compound; space group; system; functional; remark; energy measured from that of the R32 ordering with an unlike-pair fraction of 67% [meV atom⁻¹]
N3VW2; R32, no. 155; R32 order with 58% unlike pairs; DFT-r2SCAN; doubtful: it includes the strain energy of another functional's geometry; 7.666